Simulation summary

Compound & Case & Method & Remark & Zr 3d binding energy shift relative to defect-free bulk in the initial-state approximation (single atom 2.8 Å from the defect centre) [eV] & Zr 3d binding energy shift relative to defect-free bulk in the initial-state approximation (single atom 3.0 Å from the defect centre) [eV] & Zr 3d binding energy shift relative to defect-free bulk in the initial-state approximation (single atom 3.9 Å from the defect centre) [eV] \\
\hline
m-zirconium(IV) oxide & nearest-neighbor V$_\text{O}$–Sr$_\text{Zr}$ pair, charge 0, on the O site with 3 Zr at 2.05 to 2.16 Å & r²SCAN & such values missed their lab check, which had only other elements & -0.15 & 0.20 & -0.17 \\